Computed values

Li2Fe3TeO8 in P6_3mc, no. 186 by SevenNet-0 (machine-learned potential) → volume 11.1 Å³/atom
Mg3ZnTe4 in P-43m, no. 215, +1% biaxial strain in the (111) plane by TPSS → volume 33.3 Å³/atom
GeSi5 in Imm2, no. 44, at 8 GPa by DFT-LDA → volume 18.5 Å³/atom
zinc blende SiGe by DFT-LDA → volume 20.8 Å³/atom